Simulation summary

We ran r2SCAN on CuSmP2 (101) (space group I4/mmm) (terminated by a half-occupied layer of P over P and Cu) and found that its surface energy is 1.22 J/m^2.
We ran r2SCAN on Ni9BaP5 (0001) (space group P6_3/mmc) (terminated by Ba over P) and found that its E_vac − EF is 2.34 eV.
We ran r²SCAN with HSE06 band edges on indium replacing zirconium in ordered Hf0.5Zr0.5O2 (space group Cmmm) (at the defect's most favorable μ limit) (remark: further charges may be stable) and found that its midgap formation energy is -0.17 eV.
When SnMnF6 (01-12) (space group R-3) (terminated by F over 2 F, from the bulk band edges) is calculated with r²SCAN+U, the valence band maximum below the vacuum level is 8.14 eV.
We ran HSE06 on C13H9MnNO5 (110) (space group Imma) (terminated by 3 H (out of C2H3) over O, 2 C (out of 3 C), CONH, H, 3 C, C2H2 (out of C2H3) and C, from the bulk band edges) and found that its conduction band minimum below the vacuum level is 2.88 eV.
We ran r²SCAN with HSE06 band edges on a platinum interstitial in rock-salt MgO (remark: further charges may be stable) and found that its number of unpaired electrons (q = +4) is 0.00, its number of unpaired electrons (q = +2) is 0.00, its number of unpaired electrons (q = +1) is 1 and its number of unpaired electrons (q = 0) is 0.00.
We ran HSE06 on MgSi16O32 (110) (space group P2/m) (terminated by Si (out of Si2O3) over SiO3 (out of Si2O3) and O, from the bulk band edges) and found that its valence band maximum below the vacuum level is 5.18 eV.
We ran r²SCAN with HSE06 band edges on a selenium self-interstitial in LaSeF (space group P6_3/mmc) (remark: further charges may be stable) and found that its zero-phonon transition energy for electron capture by the q = +2 defect is 1.98 eV, its Franck–Condon shift for electron capture at charge +2 is 1.51 eV, its avg. phonon energy (e⁻ capture at q = +2) is 16 meV, its Huang–Rhys factor (lower bound) for electron capture in the +2 charge state is 95.6 and its classical nonradiative multiphonon (NMP) barrier for electron capture in charge state +2 is 0.04 eV.
When Mn3Sr4Ge3O15 (10-10) (space group P6_3/m) (terminated by O over Sr, O and SrO2) is calculated with r2SCAN, the E_vac − EF is 3.36 eV.
When the (001) surface of orthorhombic MnNiGe (space group Pnma) (ending in Mn over Ge) is calculated with r2SCAN, the E_vac − EF is 4.43 eV.
When magnesium replacing gallium in GaCuSr2O3S (space group P4/nmm) is calculated with HSE06, the acceptor ionization energy (1-/0) is 0.10 eV and the acceptor level (1-/0) below Ec is 1.96 eV.
When the (100) surface of Ca2Pt6B (space group Fm-3m) (ending in Ca2Pt2 over Pt4B and, on the other side, ending in Pt4B over Ca2Pt2) is calculated with r2SCAN, the average surface energy of the two slab faces is 1.75 J/m^2 and the mean direction-averaged surface stress (tensile positive) is 2.4 N/m.
We ran r²SCAN+rVV10 on PuIBrF (space group R3m) and found that its net magnetisation M of the isolated layer is 5 μB per formula unit, its monolayer thickness t (top to bottom atomic plane) is 4.12 Å, its relaxation strain of the exfoliated layer is 0.0 %, its repeat distance per layer in the bulk is 7.38 Å and its shortest interlayer contact is 4.05 Å.
We ran r²SCAN+U on the (010) surface of CsVF4 (space group P2/c) (ending in Cs over Cs and 4 F) and found that its surface energy is 0.37 J/m^2.
We ran HSE06 on germanium replacing silicon neighboring sulfur replacing oxygen in low quartz (SiO2) (remark: the host may rearrange around Ge_Si–S_O(-2)) and found that its double acceptor level (2-/1-) above Ev is 6.90 eV and its double acceptor level (2-/1-) below Ec is 0.89 eV.
We ran r2SCAN on the (10-10) surface of ZrOsAs (space group P-62m) (ending in As over Zr and, on the other side, ending in Os over ZrOsAs) and found that its average surface energy of the two slab faces is 1.81 J/m^2 and its mean direction-averaged surface stress (tensile positive) is 3.0 N/m.